With vdW-DF-cx, we obtain for monoclinic KLiPtSe3 (C2/m) a volume of 26 Å³/atom.
Calculations on BaSn(AsO4)2 (P321) with r2SCAN meta-GGA yield a volume of 15 Å³/atom.
Calculations on monoclinic CoFeO2(OH)2 (P2_1/c) with r2SCAN meta-GGA yield a volume of 7 Å³/atom.
Calculations on orthorhombic KNiCrF6 (Imma) with r2SCAN meta-GGA yield a volume of 15 Å³/atom.
With r2SCAN meta-GGA, we obtain for monoclinic LuCmO3 (Cm) a volume of 14 Å³/atom.
Calculations on RbKNb2O6 (Imm2) (no spin) with r²SCANh yield a volume of 13 Å³/atom.
Calculations on rhombohedral CsGd2Pt7 (R-3m) with r2SCAN meta-GGA yield a volume of 25 Å³/atom.
Calculations on hexagonal potassium osmate(VI) (P-62m) with r2SCAN meta-GGA yield a volume of 16 Å³/atom.
Calculations on cubic Na2Sr2(O2)3 (I2_13) with r2SCAN meta-GGA yield a volume of 13 Å³/atom.
With r²SCAN+rVV10, we obtain for rhombohedral Rb2CuInBr6 (R3) a volume of 31 Å³/atom.
Calculations on orthorhombic Na2GdO2(O2) (Pmmm) with r2SCAN meta-GGA yield a volume of 14 Å³/atom.
Calculations on tetragonal YRh2Ga2 (I4/mmm) with r2SCAN meta-GGA yield a volume of 18 Å³/atom.